Compound & Space group & Case & Theory & Remark & Result \\
\hline
Cu & Fm-3m & Mo-B pair (Mo on Cu's site and interstitial B), 108-site supercell, 4.11 Å apart, sharing 1 host neighbour, B beside 6 Cu & r2SCAN & not checked against measurements; the lone B has another site of nearly the same energy & binding energy (positive if they attract) 0.019 eV \\
single Mn atom on free-standing monolayer 1H-WSe2 with one Se of the top layer substituted by O & - & - & r2SCAN+rVV10 & this method missed its lab check & binding energy (at its deepest site, against the free atom, positive if bound) 1.13 eV; energy relative to the free atom (at the transition state for passing through) 0.85 eV; energy relative to bulk Mn (at its deepest site) 2.32 eV; energy relative to bulk Mn (at the transition state for passing through) 4.31 eV; energy relative to an adatom on the pristine sheet (at its deepest site) -0.62 eV; energy relative to an adatom on the pristine sheet (at the transition state for passing through) 1.36 eV \\
one Cr atom on free-standing monolayer h-BN with a 21.8° tilt boundary of pentagons and heptagons, with N-N bonds & - & - & RPBE on r2SCAN+rVV10 geometries & the same calculation in r2SCAN+rVV10 missed its lab check & binding energy (at its deepest site, against the free atom, positive if bound) 1.68 eV; energy relative to the free atom (at the transition state for passing through) 1.28 eV; energy relative to an adatom on the pristine sheet (at its deepest site) -1.82 eV; energy relative to an adatom on the pristine sheet (at the transition state for passing through) 1.14 eV \\
one Ti adatom on free-standing monolayer h-BN with a four-atom hole (one N and its three neighbours) whose 6 rim atoms are replaced by O & - & - & RPBE on r2SCAN+rVV10 geometries & the same calculation in r2SCAN+rVV10 missed its lab check & binding energy (at its deepest site, against the free atom, positive if bound) 0.63 eV; energy relative to the free atom (at the transition state for passing through) -0.36 eV; energy relative to an adatom on the pristine sheet (at its deepest site) -0.26 eV; energy relative to an adatom on the pristine sheet (at the transition state for passing through) 0.01 eV \\
one H atom on free-standing monolayer 1H-WS2 with one S vacancy in the upper face & - & - & RPBE-D3(0) on r2SCAN+rVV10 geometries & barely checked against measurements & binding energy (at its deepest site, against the free atom, positive if bound) 2.37 eV; energy relative to ½ H2 (at its deepest site) -0.090 eV \\
one Fe atom adsorbed on freestanding graphene with an SW defect & - & - & rev-vdW-DF2 on r2SCAN+rVV10 geometries & the same calculation in r2SCAN+rVV10 missed its lab check & binding energy (at its deepest site, against the free atom, positive if bound) 1.30 eV; energy relative to the free atom (at the transition state for passing through) 0.91 eV; energy relative to an adatom on the pristine sheet (at its deepest site) -0.76 eV; energy relative to an adatom on the pristine sheet (at the transition state for passing through) 1.46 eV \\
single Ta adatom on a free-standing pristine 1H-WSe2 monolayer & - & - & RPBE on r2SCAN+rVV10 geometries & the same calculation in r2SCAN+rVV10 missed its lab check; a lower state that displaces an atom of the sheet isn't counted & binding energy (at its deepest site, against the free atom, positive if bound) 1.90 eV \\
single Al atom on free-standing ML 1H-MoSe2 with a pair of nearest-neighbour vacant Se columns & - & - & r2SCAN+rVV10 & this method missed its lab check & binding energy (at its deepest site, against the free atom, positive if bound) 3.92 eV; energy relative to the free atom (at the transition state for passing through) -3.65 eV; energy relative to bulk Al (at its deepest site) -0.18 eV; energy relative to bulk Al (at the transition state for passing through) 0.08 eV; energy relative to an adatom on the pristine sheet (at its deepest site) -2.55 eV; energy relative to an adatom on the pristine sheet (at the transition state for passing through) -2.29 eV \\
single Co atom on unsupported 1H-phase WSe2 monolayer with a W vacancy and three of the Se atoms bonded to it also missing, cut from the upper face & - & - & r2SCAN+rVV10 & this method missed its lab check & binding energy (at its deepest site, against the free atom, positive if bound) 4.98 eV; energy relative to the free atom (at the transition state for passing through) -4.78 eV; energy relative to bulk Co (at its deepest site) -0.09 eV; energy relative to bulk Co (at the transition state for passing through) 0.11 eV; energy relative to an adatom on the pristine sheet (at its deepest site) -3.27 eV; energy relative to an adatom on the pristine sheet (at the transition state for passing through) -3.07 eV \\
single Rh atom on freestanding pristine monolayer PtS2 in the 1T phase & - & - & r2SCAN+rVV10 & this method missed its lab check & binding energy (at its deepest site, against the free atom, positive if bound) 3.07 eV; energy relative to bulk Rh (at its deepest site) 2.72 eV \\
single Ni atom on freestanding pristine monolayer ZrS2 in the 1T phase & - & - & HSE06+rVV10 on r2SCAN+rVV10 geometries & the same calculation in r2SCAN+rVV10 missed its lab check & binding energy (at its deepest site, against the free atom, positive if bound) 3.58 eV; energy relative to the free atom (at the transition state for passing through) -1.09 eV \\
lone Au adatom on a suspended 1H-MoS2 sheet, one layer thick, where the three S columns around one ring are vacant & - & - & HSE06+rVV10 on r2SCAN+rVV10 geometries & the same calculation in r2SCAN+rVV10 missed its lab check & binding energy (at its deepest site, against the free atom, positive if bound) 3.97 eV; energy relative to the free atom (at the transition state for passing through) -2.82 eV; energy relative to an adatom on the pristine sheet (at its deepest site) -3.17 eV; energy relative to an adatom on the pristine sheet (at the transition state for passing through) -2.02 eV \\
single Mo atom on free-standing ML h-BN with an N-rich 5-7 tilt grain boundary (N-N bonds, misorientation 21.8°) & - & - & RPBE on r2SCAN+rVV10 geometries & the same calculation in r2SCAN+rVV10 missed its lab check & binding energy (at its deepest site, against the free atom, positive if bound) 1.71 eV; energy relative to an adatom on the pristine sheet (at its deepest site) -1.84 eV \\
one Li atom on free-standing monolayer h-BN with a four-atom hole (one B and its three neighbours) & - & - & r2SCAN+rVV10 & this method missed its lab check & binding energy (at its deepest site, against the free atom, positive if bound) 1.40 eV; energy relative to bulk Li (at its deepest site) 0.22 eV; energy relative to an adatom on the pristine sheet (at its deepest site) -1.26 eV \\
Mg/1T-HfS2 monolayer with one upper-face S monovacancy (one Mg atom, no substrate) & - & - & RPBE on r2SCAN+rVV10 geometries & the same calculation in r2SCAN+rVV10 missed its lab check & binding energy (at its deepest site, against the free atom, positive if bound) 1.16 eV; energy relative to an adatom on the pristine sheet (at its deepest site) -0.21 eV \\
Mo adatom on freestanding 1H-MoS2 (monolayer, ε = 4% biaxial tension) with one S vacancy on each side, nearest to each other & - & - & rev-vdW-DF2 on r2SCAN+rVV10 geometries & the same calculation in r2SCAN+rVV10 missed its lab check & binding energy (at its deepest site, against the free atom, positive if bound) 5.38 eV; energy relative to the free atom (at the transition state for passing through) -4.06 eV; energy relative to an adatom on the pristine sheet (at its deepest site) -3.42 eV; energy relative to an adatom on the pristine sheet (at the transition state for passing through) -2.10 eV \\